elemental silicon, substitutional rhodium, charge 0, spin 1/2, about C3v symmetry, nucleus: Si with 4 Si at 2.35 to 2.36 Å, 3.79 Å from the atom with the most spin, mean of 3 alike | PBEsol on HSE06 geometries (remark: sensitive to the k-mesh) | N↑ − N↓ in the atom's Voronoi cell 0.025 electrons
α-quartz SiO2 (space group P3221), Ir on Si's site, charge +2, spin 1/2, about C2 symmetry, nucleus: Ir with 4 O at 1.77 to 1.80 Å, part of the defect and with the most spin | PBEsol on HSE06 geometries | N↑ − N↓ in the atom's Voronoi cell 0.432 electrons
monoclinic hafnium dioxide, tungsten at the hafnium position, charge +1, spin 1/2, about C1 symmetry, nucleus: Hf with 7 O at 2.03 to 2.23 Å, 3.92 Å from the atom with the most spin | DD-PBE0 on HSE06 geometries | N↑ − N↓ in the atom's Voronoi cell 0.004 electrons
beta-trisilicon tetranitride, magnesium at the silicon position paired with a hydrogen interstitial defect, charge 0, spin 1/2, about Cs symmetry, nucleus: Si with 4 N at 1.71 to 1.73 Å, 1.73 Å from the atom with the most spin | HSE06 | N↑ − N↓ in the atom's Voronoi cell 0.006 electrons | integrated s spin density inside the atomic PAW sphere -0.003 electrons | p-orbital spin population in the atom's PAW sphere -0.006 electrons | Nd↑ − Nd↓ in the atom's PAW sphere 0.008 electrons